DFT results

compound & space group & theory & remark & average nearest-neighbor distance at the 6-coordinate Nb site [Å] \\
\hline
PtNbS2Se2 & No. 12 & rVV10 & - & 2.588 \\
HfZrNb2O8 & Pm & GGA-PBE & - & 2.075 \\
Mo3NbSe2Te6 & No. 8 & rev-vdW-DF2 & - & 2.738 \\
NbCo2Li3O6 & No. 12 & GGA-PBEsol & - & 2.009 \\
Ti2NbMoS8 & C2/m & GGA-PBEsol & - & 2.444 \\
W3NbS2Se6 & No. 6 & PBE+D3(BJ) & - & 2.563 \\
TiNbSr2O6 & No. 87 & GGA-PBE & doubtful & 2.015 \\
NbZrO4 & No. 12 & GGA-PBEsol & - & 2.060 \\
NbPtSe4 & P2/m & r2SCAN+rVV10 & - & 2.603 \\
CrTiNb2N4 & No. 10 & GGA-PBE & - & 2.215 \\
Nb2S5 & No. 12 & GGA-PBEsol & - & 2.450 \\
Nb2HfC3 & No. 12 & GGA-PBE & - & 2.256 \\